KGaAl2Te4 (space group C2/c)
functional: r2SCAN meta-GGA
density: 3.93 g/cm³
energy above competing phases: 66 meV/atom
cohesive energy: 3.15 eV/atom

CoNi2GeAs (space group Pnma)
functional: r2SCAN meta-GGA
density: 8.52 g/cm³
energy above competing phases: 84 meV/atom
cohesive energy: 4.31 eV/atom
states at Fermi level: 0.56 per eV per atom

Ac3Bi2Ga3O12 (space group Ia-3d)
functional: r2SCAN meta-GGA
density: 8.11 g/cm³
energy above competing phases: 45 meV/atom
cohesive energy: 5.39 eV/atom

Mn2Rh2Sb (space group P4/nmm)
functional: r2SCAN meta-GGA
density: 8.64 g/cm³
energy above competing phases: 29 meV/atom
cohesive energy: 4.44 eV/atom
states at Fermi level: 0.32 per eV per atom

LiGa3As2Te2 (space group F-43m)
functional: r2SCAN+rVV10
density: 5.06 g/cm³
energy above competing phases: 96 meV/atom
cohesive energy: 3.21 eV/atom

K3SbO (space group Cm)
functional: r2SCAN+rVV10
density: 2.83 g/cm³
energy above competing phases: 11 meV/atom
cohesive energy: 2.76 eV/atom

Fe4Ga2B (space group I4/mcm)
functional: r2SCAN meta-GGA
density: 7.51 g/cm³
energy above competing phases: 21 meV/atom
cohesive energy: 4.51 eV/atom
states at Fermi level: 0.44 per eV per atom

CsMgI3 (cesium magnesium iodide) (space group P63/mmc)
functional: r2SCAN+rVV10
density: 4.46 g/cm³
energy above competing phases: -17 meV/atom
cohesive energy: 2.87 eV/atom

Ni2Cu5Sn4Sb4 (space group Cm)
functional: r2SCAN meta-GGA
density: 8.08 g/cm³
energy above competing phases: 43 meV/atom
cohesive energy: 3.50 eV/atom
states at Fermi level: 0.40 per eV per atom

Ag6Be2GaSn2MoTe12 (space group Fmm2)
functional: r2SCAN+rVV10
density: 5.98 g/cm³
energy above competing phases: 126 meV/atom
cohesive energy: 3.13 eV/atom
states at Fermi level: 0.13 per eV per atom

TlRhO2(OH)2 (space group P21)
functional: r2SCAN+rVV10
density: 8.09 g/cm³
energy above competing phases: 17 meV/atom
cohesive energy: 4.01 eV/atom

NbPo2 (space group P63/mmc), spin-restricted
functional: r2SCAN+rVV10
density: 9.65 g/cm³
cohesive energy: 4.10 eV/atom
states at Fermi level: 1.011 per eV per atom

V5ReSi2 (space group P-4b2)
functional: r2SCAN meta-GGA
density: 7.74 g/cm³
energy above competing phases: 155 meV/atom
cohesive energy: 5.47 eV/atom
states at Fermi level: 0.55 per eV per atom

AsPSe3 (space group P21/c)
functional: r2SCAN+D4
density: 4.18 g/cm³
energy above competing phases: 45 meV/atom

Ti3N (space group P63/mmc)
functional: r2SCAN meta-GGA
density: 4.81 g/cm³
energy above competing phases: 70 meV/atom
cohesive energy: 5.73 eV/atom
states at Fermi level: 0.91 per eV per atom

Y2S3 (yttrium(III) sulfide) (space group Fddd), spin-restricted
functional: r2SCAN meta-GGA
density: 3.49 g/cm³
cohesive energy: 5.82 eV/atom
experiment: Y2S3 (P21/m): cohesive energy = 5.91 eV per atom (heats of formation); Y2S3 (δ, P21/m): density = 3.87 g/cm³

MnNi2ZnN (space group P4/mmm)
functional: r2SCAN meta-GGA
density: 7.58 g/cm³
energy above competing phases: 91 meV/atom
cohesive energy: 4.01 eV/atom
states at Fermi level: 0.39 per eV per atom

TaZn2P3 (space group Cmc21)
functional: r2SCAN meta-GGA
density: 5.33 g/cm³
energy above competing phases: 280 meV/atom
cohesive energy: 3.77 eV/atom

Ta2Co3Rh3 (space group Im-3m)
functional: r2SCAN meta-GGA
density: 13.14 g/cm³
energy above competing phases: 38 meV/atom
cohesive energy: 6.15 eV/atom
states at Fermi level: 0.68 per eV per atom

Cs2Ir2Cu4P5 (space group I4/mmm)
functional: DFT (PBEsol)
density: 6.91 g/cm³
energy above competing phases: 97 meV/atom
states at Fermi level: 0.35 per eV per atom

CuMoO4 (copper molybdate) (space group P21/m)
functional: r2SCAN+rVV10
density: 4.84 g/cm³
energy above competing phases: 42 meV/atom
cohesive energy: 5.24 eV/atom

ZrP2 (zirconium diphosphide) (space group C2/m)
functional: r2SCAN meta-GGA
density: 4.72 g/cm³
energy above competing phases: 140 meV/atom
cohesive energy: 5.10 eV/atom
states at Fermi level: 0.19 per eV per atom
experiment: ZrP2 (Pnma): density = 5.098 g/cm³ (X-ray)

CdZnPBr (space group I212121)
functional: r2SCAN meta-GGA
density: 4.53 g/cm³
energy above competing phases: 32 meV/atom
cohesive energy: 2.34 eV/atom

TiAuHg2 (space group P4/nmm)
functional: r2SCAN meta-GGA
density: 13.18 g/cm³
energy above competing phases: 97 meV/atom
cohesive energy: 2.40 eV/atom
states at Fermi level: 0.36 per eV per atom

Ba12Sr5ZnU6O36 (space group P-1), no spin
functional: HSE06 hybrid DFT
density: 6.80 g/cm³

Si16BC15 (space group Pm), spin-restricted
functional: r2SCANh
density: 3.19 g/cm³

MgGe2TeSe2 (space group P-3m1)
functional: r2SCAN+rVV10
density: 5.45 g/cm³
energy above competing phases: 108 meV/atom
cohesive energy: 3.47 eV/atom

Al3RuO6 (space group C2)
functional: r2SCAN meta-GGA
density: 5.13 g/cm³
energy above competing phases: 66 meV/atom
cohesive energy: 6.10 eV/atom

Li6Be2O5 (space group P-1)
functional: r2SCAN meta-GGA
density: 2.10 g/cm³
cohesive energy: 4.67 eV/atom

Hf2Bi (space group P4/nmm)
functional: r2SCAN meta-GGA
density: 12.60 g/cm³
energy above competing phases: 97 meV/atom
cohesive energy: 5.12 eV/atom
states at Fermi level: 0.79 per eV per atom

Ca4HfC9 (space group Im-3m)
functional: r2SCAN meta-GGA
density: 3.85 g/cm³
energy above competing phases: 67 meV/atom
cohesive energy: 6.23 eV/atom

MgScAlSe4 (space group Pnma)
functional: r2SCAN meta-GGA
density: 4.07 g/cm³
cohesive energy: 4.28 eV/atom